{"compound": "Sr3CaSe4", "space_group": "No. 221", "method": "HSEsol", "remark": "doubtful: it includes the strain energy of another functional's geometry", "ΔE_mix vs. Fm-3m SrSe and Fm-3m CaSe [meV atom⁻¹]": 19.02}
{"compound": "SrCa3Se4", "space_group": "No. 221", "method": "HSEsol", "remark": "doubtful: it includes the strain energy of another functional's geometry", "ΔE_mix vs. Fm-3m SrSe and Fm-3m CaSe [meV atom⁻¹]": 21.68}